DFT-PBEsol predicts that Sr2CdSn3 in Cm, #8 has a theoretical density of 6.127 g/cm^3, a mean NN distance of 3.084 Å, an a-axis lattice constant of 11.87 Å, a b-axis length of 4.863 Å, a c of 7.701 Å and an angle between the a and c axes of the conventional cell of 128.3 °.